| Compound | Case | Method | net Bader charge of the reacting W atom at the TS [e] | net Bader charge of the reacting Hf atom at the TS [e] | net Bader charge of the reacting Cl atom at the TS [e] |
|---|---|---|---|---|---|
| bare W(110) | reaction HfCl4 → HfCl3* + Cl* at a full inhibitor layer of benzotriazole (bound by benzotriazole → C6H5N3*; 2.0 per nm²), less one molecule per cell,, 1.48 nm² cell | r²SCAN+rVV10 | 0.06 | 1.82 | -0.66 |